DFT results

crystal & system & theory & remark & forward barrier E$_{a}$,fwd, referenced to the adsorbed reactant [eV] & reverse activation energy relative to the separately adsorbed products [eV] & E$_{TS}$(covered) − E$_{TS}$(clean), both relative to the gas phase [eV] \\
\hline
loss of one H atom from adsorbed CHC to the Ru(0001) surface, leaving C2* and H*, at an oxygen precoverage of 3.9 atoms per nm² & slab area 1.02 × 10⁻¹⁴ cm² per cell & RPBE//rev-vdW-DF2 & the layer rearranges into a higher form than its reference, and a lower one may exist & 1.47 & 0.63 & 0.77 \\